DFT results

Formula & Theory & Remark & Result \\
\hline
amorphous Ta0.7Mg0.3O2.05 in contact with 4H-SiC & r2SCAN with hybrid band edges & a learned potential made the glass; this method failed a lab check: barrier for electrons & barrier height for electrons going from 4H-SiC to Ta0.7Mg0.3O2.05 0.403 eV \\
LuPd (111)/bismuth diselenide (100) & r2SCAN+rVV10 & - & minimum atom–atom distance between film and substrate 2.64 Å; interfacial dipole -2.31 eV \\
Fm-3m MgS(100) on F-43m InAs(110) & r2SCAN+rVV10 with HSE06 band edges & - & barrier height for holes going from MgS to InAs -0.912 eV; barrier height for electrons going from InAs to MgS 2.63 eV \\
RuAl2 (101)/dicalcium germanide (001) heterostructure, lattice match 2 & r2SCAN+rVV10 with HSE06 band edges & - & barrier height for holes going from RuAl2 to Ca2Ge 0.418 eV; barrier height for electrons going from Ca2Ge to RuAl2 0.317 eV \\
lanthanum fluoride selenide (10-14)/tetragonal barium titanate (100) heterostructure, lattice match 4 & r2SCAN+rVV10 with HSE06 band edges & - & barrier height for holes going from LaSeF to BaTiO3 1.62 eV; barrier height for electrons going from BaTiO3 to LaSeF 0.780 eV \\
ZrRh3 (111)/platinum (111) & r2SCAN+rVV10 & - & W_sep 5.06 J m⁻²; minimum atom–atom distance between film and substrate 2.73 Å; contact potential difference Φ(ZrRh3) − Φ(Pt) -1.34 eV \\
silver (111)/Ti2AlC (0001) & r2SCAN+rVV10 & - & W_sep 3.29 J m⁻²; minimum atom–atom distance between film and substrate 2.62 Å; contact potential difference Φ(Ag) − Φ(Ti2AlC) -0.363 eV \\
PdCoO2 (0001)/Mn2Au (110) & r2SCAN+rVV10 & - & W_sep 4.88 J m⁻²; minimum atom–atom distance between film and substrate 2.60 Å; contact potential difference Φ(PdCoO2) − Φ(Mn2Au) -0.0479 eV \\
vanadium diboride (10-12)/cubic cadmium selenide (110) interface & r2SCAN+rVV10 with HSE06 band edges & this method failed a lab check: a barrier's change between two metals on one substrate & n-type barrier height -0.295 eV; p-type barrier height 1.69 eV \\
Immm CsO(011) on R-3c Al2O3(01-12), fit 3 & r2SCAN+rVV10 & - & W_sep 0.260 J m⁻²; minimum atom–atom distance between film and substrate 3.23 Å; interfacial dipole -0.233 eV \\
I4/mmm Ba2ZnN2(001) on F-43m GaAs(100) & r2SCAN+rVV10 with HSE06 band edges & - & barrier height for holes going from Ba2ZnN2 to GaAs -0.103 eV; barrier height for electrons going from GaAs to Ba2ZnN2 -0.225 eV \\
platinum silicide/indium phosphide (100) & r2SCAN with HSE06 band edges & this method failed a lab check: a barrier's change between two contacts on one III–V crystal; this method failed a lab check: a barrier's change between two nitrides or other such compounds on Si or Ge & n-type barrier height 0.441 eV; p-type barrier height 0.895 eV \\